Calculations on the reaction Ta(N(CH3)2)3N* → Ta(N(CH3)2)2N* + N(CH3)2* on N-terminated ε-TaN(10-11) with rev-vdW-DF2 yield a Ta-N separation at the saddle point for the dissociating bond of 3.06 Å, an absolute value of the transition-state imaginary frequency, frozen slab of 72 cm⁻¹, a q_ads(TS), net Bader charge of -0.75 e and a zero-point energy correction to the forward activation energy of 0.03 eV.